compound	case	theory	remark	energy relative to the monoclinic film [meV per formula unit]
silicon-doped Hf0.5Zr0.5O2, antipolar orthorhombic phase (Pbca), dopant concentration 6.25% of cation sites	+3% biaxial strain relative to the polar phase's (111) plane, lowest-energy orientation for this phase, one Hf15Zr15Si2O64 SQS cell	r2SCAN+rVV10	not checked against measurements	79.7